{"compound": "NbIr3(100) (Pm-3m)/CaZrO3(010) (Pnma) stack", "method": "r²SCAN+rVV10", "shortest distance across the interface [Å]": 2.02, "interface dipole potential [eV]": 1.52}
{"compound": "Ta(100) (Im-3m)/MgO(100) (Fm-3m) stack", "method": "r²SCAN+rVV10 with HSE06 band edges", "remark": "this method failed a lab check: a barrier's change between two metals on one substrate", "n-type Schottky barrier [eV]": 1.90, "p-type Schottky barrier [eV]": 4.80}
{"compound": "Pm-3m ScPt3(100) on Fm-3m NaCl(100)", "method": "r²SCAN+rVV10 with HSE06 band edges", "remark": "this method failed a lab check: a barrier's change between two metals on one substrate", "n-type Schottky barrier [eV]": 2.00, "p-type Schottky barrier [eV]": 4.69}
{"compound": "Fd-3m LaRu2(100) on Fm-3m CaO(100)", "method": "r²SCAN+rVV10", "shortest distance across the interface [Å]": 2.11, "interface dipole potential [eV]": 1.92}